- AlAu₃Ca₄ (No. 25): r2SCAN unscreened Drude plasma energy 3.74 eV, lowest unscreened intraband plasma energy over electric-field directions 2.87 eV, position of the lowest plasmon resonance 8.79 eV, LSPR quality factor −ε′/ε″ (λ = 633 nm) 1.0, percentage of solar radiation absorbed by an opaque slab 35 %, visible light transmittance of a 10 nm film 50 %
- PdCuSn4 (I4/mcm): r2SCAN unscreened Drude plasma energy 5.44 eV, lowest unscreened intraband plasma energy over electric-field directions 4.86 eV, position of the lowest plasmon resonance 13.57 eV, LSPR quality factor −ε′/ε″ (λ = 633 nm) 0.66, percentage of solar radiation absorbed by an opaque slab 25 %, visible light transmittance of a 10 nm film 14 %
- In₂La₅Si (No. 55): r2SCAN unscreened Drude plasma energy 1.97 eV, lowest unscreened intraband plasma energy over electric-field directions 1.57 eV, position of the lowest plasmon resonance 11.80 eV, LSPR quality factor −ε′/ε″ (λ = 633 nm) 0.07, percentage of solar radiation absorbed by an opaque slab 42 %, visible light transmittance of a 10 nm film 24 %
- FeGaIrNb (No. 216): r2SCAN unscreened Drude plasma energy 2.76 eV, position of the lowest plasmon resonance 16.38 eV, percentage of solar radiation absorbed by an opaque slab 47 %, visible light transmittance of a 10 nm film 20 %, average imaginary part of the interband relative permittivity (800–2500 nm) 29
- B₂PTa₅ (No. 140): r2SCAN unscreened Drude plasma energy 3.52 eV, position of the lowest plasmon resonance 22.95 eV, percentage of solar radiation absorbed by an opaque slab 44 %, visible light transmittance of a 10 nm film 22 %, energy width ΔE of the hyperbolic window 0.00 eV, average imaginary part of the interband relative permittivity (800–2500 nm) 41
- Au₅CuY₆ (No. 65): r2SCAN unscreened Drude plasma energy 4.74 eV, lowest unscreened intraband plasma energy over electric-field directions 4.61 eV, position of the lowest plasmon resonance 12.04 eV, LSPR quality factor −ε′/ε″ (λ = 633 nm) 0.63, percentage of solar radiation absorbed by an opaque slab 38 %, visible light transmittance of a 10 nm film 55 %
- HfNiZn₁₁ (No. 12): r2SCAN unscreened Drude plasma energy 4.91 eV, lowest unscreened intraband plasma energy over electric-field directions 4.38 eV, position of the lowest plasmon resonance 13.16 eV, percentage of solar radiation absorbed by an opaque slab 37 %, visible light transmittance of a 10 nm film 21 %, energy width ΔE of the hyperbolic window 0.00 eV
- Sc4SbAsTe2 (P2/m): r2SCAN unscreened Drude plasma energy 3.45 eV, lowest unscreened intraband plasma energy over electric-field directions 2.92 eV, position of the lowest plasmon resonance 16.50 eV, percentage of solar radiation absorbed by an opaque slab 61 %, visible light transmittance of a 10 nm film 43 %, energy width ΔE of the hyperbolic window 0.00 eV
- NiRhTe4 (P2/m): r2SCAN+rVV10 unscreened Drude plasma energy 4.01 eV, lowest unscreened intraband plasma energy over electric-field directions 3.07 eV, position of the lowest plasmon resonance 18.73 eV, LSPR quality factor −ε′/ε″ (λ = 633 nm) 0.23, percentage of solar radiation absorbed by an opaque slab 39 %, visible light transmittance of a 10 nm film 22 %
- Au₂BaGa (No. 62): r2SCAN unscreened Drude plasma energy 2.62 eV, lowest unscreened intraband plasma energy over electric-field directions 2.09 eV, position of the lowest plasmon resonance 10.32 eV, LSPR quality factor −ε′/ε″ (λ = 633 nm) 0.11, percentage of solar radiation absorbed by an opaque slab 43 %, visible light transmittance of a 10 nm film 31 %
- Al₂MgSnSr (No. 44): r2SCAN unscreened Drude plasma energy 3.09 eV, lowest unscreened intraband plasma energy over electric-field directions 2.66 eV, position of the lowest plasmon resonance 12.28 eV, percentage of solar radiation absorbed by an opaque slab 46 %, visible light transmittance of a 10 nm film 16 %, energy width ΔE of the hyperbolic window 0.00 eV
- BiGeY (No. 63): r2SCAN+rVV10 unscreened Drude plasma energy 5.46 eV, lowest unscreened intraband plasma energy over electric-field directions 2.35 eV, position of the lowest plasmon resonance 14.89 eV, LSPR quality factor −ε′/ε″ (λ = 633 nm) 0.09, percentage of solar radiation absorbed by an opaque slab 38 %, visible light transmittance of a 10 nm film 27 %
- LaNi2SnAs (P4/nmm): r2SCAN unscreened Drude plasma energy 3.82 eV, lowest unscreened intraband plasma energy over electric-field directions 2.67 eV, position of the lowest plasmon resonance 14.55 eV, LSPR quality factor −ε′/ε″ (λ = 633 nm) 0.07, percentage of solar radiation absorbed by an opaque slab 45 %, visible light transmittance of a 10 nm film 33 %
- Ni3PdN (Pm-3m): r2SCAN unscreened Drude plasma energy 4.46 eV, LSPR quality factor −ε′/ε″ (λ = 633 nm) 0.44, percentage of solar radiation absorbed by an opaque slab 40 %, visible light transmittance of a 10 nm film 41 %, average imaginary part of the interband relative permittivity (800–2500 nm) 36
- InN₂SSc₄ (No. 187): r2SCAN unscreened Drude plasma energy 3.66 eV, lowest unscreened intraband plasma energy over electric-field directions 1.05 eV, position of the lowest plasmon resonance 13.68 eV, percentage of solar radiation absorbed by an opaque slab 54 %, visible light transmittance of a 10 nm film 41 %, energy width ΔE of the hyperbolic window 0.00 eV
- NiPt3Ge2 (Ibam): r2SCAN unscreened Drude plasma energy 3.01 eV, lowest unscreened intraband plasma energy over electric-field directions 2.59 eV, position of the lowest plasmon resonance 16.80 eV, LSPR quality factor −ε′/ε″ (λ = 633 nm) 0.03, percentage of solar radiation absorbed by an opaque slab 43 %, visible light transmittance of a 10 nm film 26 %
- AlCu₃Y₂Zn₄ (No. 115): r2SCAN unscreened Drude plasma energy 5.96 eV, lowest unscreened intraband plasma energy over electric-field directions 4.36 eV, position of the lowest plasmon resonance 13.29 eV, LSPR quality factor −ε′/ε″ (λ = 633 nm) 1.6, percentage of solar radiation absorbed by an opaque slab 27 %, visible light transmittance of a 10 nm film 48 %
- ordered Zr₀.₅Ti₀.₅PdCuIn (No. 115): r2SCAN unscreened Drude plasma energy 3.47 eV, lowest unscreened intraband plasma energy over electric-field directions 3.40 eV, position of the lowest plasmon resonance 13.22 eV, percentage of solar radiation absorbed by an opaque slab 49 %, visible light transmittance of a 10 nm film 33 %, energy width ΔE of the hyperbolic window 0.00 eV
- CCr₂Pd (No. 160): r2SCAN unscreened Drude plasma energy 3.60 eV, lowest unscreened intraband plasma energy over electric-field directions 3.07 eV, position of the lowest plasmon resonance 11.27 eV, LSPR quality factor −ε′/ε″ (λ = 633 nm) 0.10, percentage of solar radiation absorbed by an opaque slab 41 %, visible light transmittance of a 10 nm film 23 %
- In₃SnSr₂Zn₄ (No. 115): r2SCAN unscreened Drude plasma energy 5.28 eV, lowest unscreened intraband plasma energy over electric-field directions 4.09 eV, position of the lowest plasmon resonance 11.33 eV, LSPR quality factor −ε′/ε″ (λ = 633 nm) 0.21, percentage of solar radiation absorbed by an opaque slab 37 %, visible light transmittance of a 10 nm film 24 %
- Ba4PtAu (P4/mmm): r2SCAN unscreened Drude plasma energy 2.84 eV, position of the lowest plasmon resonance 2.45 eV, transparency bandwidth above the plasmon resonance 0.00 eV, LSPR quality factor −ε′/ε″ (λ = 633 nm) 1.1, percentage of solar radiation absorbed by an opaque slab 44 %, visible light transmittance of a 10 nm film 74 %
- Ga₄PtRh₃ (No. 139): r2SCAN unscreened Drude plasma energy 5.38 eV, lowest unscreened intraband plasma energy over electric-field directions 4.60 eV, position of the lowest plasmon resonance 19.50 eV, percentage of solar radiation absorbed by an opaque slab 43 %, visible light transmittance of a 10 nm film 31 %, energy width ΔE of the hyperbolic window 0.00 eV
- InIr₂La₃Mg₃ (No. 189): r2SCAN unscreened Drude plasma energy 2.93 eV, lowest unscreened intraband plasma energy over electric-field directions 2.25 eV, position of the lowest plasmon resonance 12.32 eV, LSPR quality factor −ε′/ε″ (λ = 633 nm) 0.18, percentage of solar radiation absorbed by an opaque slab 40 %, visible light transmittance of a 10 nm film 22 %
- CuHf₃Rh₄ (No. 47): r2SCAN unscreened Drude plasma energy 4.24 eV, lowest unscreened intraband plasma energy over electric-field directions 3.41 eV, position of the lowest plasmon resonance 12.53 eV, percentage of solar radiation absorbed by an opaque slab 47 %, visible light transmittance of a 10 nm film 21 %, energy width ΔE of the hyperbolic window 0.00 eV
- MgNi5P (P4/mmm): r2SCAN unscreened Drude plasma energy 3.42 eV, lowest unscreened intraband plasma energy over electric-field directions 3.30 eV, position of the lowest plasmon resonance 17.25 eV, LSPR quality factor −ε′/ε″ (λ = 633 nm) 0.42, percentage of solar radiation absorbed by an opaque slab 38 %, visible light transmittance of a 10 nm film 23 %
- Mg17In12 (I-43m): r2SCAN unscreened Drude plasma energy 3.98 eV, position of the lowest plasmon resonance 11.41 eV, LSPR quality factor −ε′/ε″ (λ = 633 nm) 1.5, percentage of solar radiation absorbed by an opaque slab 16 %, visible light transmittance of a 10 nm film 14 %, average imaginary part of the interband relative permittivity (800–2500 nm) 101
- MgZrRh (Pnma): r2SCAN unscreened Drude plasma energy 3.75 eV, lowest unscreened intraband plasma energy over electric-field directions 3.30 eV, position of the lowest plasmon resonance 14.59 eV, percentage of solar radiation absorbed by an opaque slab 44 %, visible light transmittance of a 10 nm film 26 %, energy width ΔE of the hyperbolic window 0.00 eV
- EuINiO₆ (No. 149): r2SCAN unscreened Drude plasma energy 0.29 eV, position of the lowest plasmon resonance 0.67 eV, transparency bandwidth above the plasmon resonance 0.00 eV, percentage of solar radiation absorbed by an opaque slab 88 %, visible light transmittance of a 10 nm film 93 %, average imaginary part of the interband relative permittivity (800–2500 nm) 1.2
- NbRuTa₆ (No. 139): r2SCAN unscreened Drude plasma energy 6.05 eV, lowest unscreened intraband plasma energy over electric-field directions 4.77 eV, LSPR quality factor −ε′/ε″ (λ = 633 nm) 0.10, percentage of solar radiation absorbed by an opaque slab 35 %, visible light transmittance of a 10 nm film 19 %, average imaginary part of the interband relative permittivity (800–2500 nm) 42
- Zr2Ni2Pd (P4/mbm): r2SCAN unscreened Drude plasma energy 3.64 eV, lowest unscreened intraband plasma energy over electric-field directions 3.18 eV, position of the lowest plasmon resonance 10.08 eV, percentage of solar radiation absorbed by an opaque slab 42 %, visible light transmittance of a 10 nm film 24 %, energy width ΔE of the hyperbolic window 0.00 eV
- Pt₄Sn₁₂Sr (No. 204): r2SCAN unscreened Drude plasma energy 3.19 eV, position of the lowest plasmon resonance 14.22 eV, percentage of solar radiation absorbed by an opaque slab 35 %, visible light transmittance of a 10 nm film 21 %, average imaginary part of the interband relative permittivity (800–2500 nm) 58
- Ag₂Al₄Ga₅ (No. 12): r2SCAN unscreened Drude plasma energy 7.61 eV, lowest unscreened intraband plasma energy over electric-field directions 6.22 eV, position of the lowest plasmon resonance 13.09 eV, LSPR quality factor −ε′/ε″ (λ = 633 nm) 1.7, percentage of solar radiation absorbed by an opaque slab 13 %, visible light transmittance of a 10 nm film 10 %